Formula	System	Functional	Remark	BE(Ru 3d5/2) relative to the Fermi edge with single-line experimental calibration [eV]	Ru 3d5/2 CLS relative to the substrate component [eV]	ΔBE_initial(Ru 3d5/2) vs. substrate peak [eV]	Core-hole screening contribution to the Ru 3d5/2 BE shift relative to the substrate signal [eV]
(2×2)-O_hcp/Ru(0001) at θ_O = 0.25	Ru atom (bonded to 10 C) of intact adsorbed Ru(EtCp)2, θ = 0.99 nm⁻²	r²SCAN ΔSCF on r²SCAN+rVV10 geometries	its lab check passed, but had no case like this; less sure for a transition metal in a compound	280.14	0.14	-1.25	1.39